Computed values

harmonic transition-state theory on RPBE//rev-vdW-DF2 gives the CH<sub>2</sub>CHCHCO* + O* → CHCHCHCO* + OH* step on the (211) surface of Rh a log10 of the forward rate coefficient in s⁻¹ per surface site at 200 °C, for unit coverages of the reactants of -3.2, a log10 of the forward rate coefficient in s⁻¹ per surface site at 300 °C, for unit coverages of the reactants of -0.5, a log10 of the forward rate coefficient in s⁻¹ per surface site at 400 °C, for unit coverages of the reactants of 1.4 and a log10 of the reverse rate constant in s⁻¹ at 300 °C, per site at unit coverages of -0.7.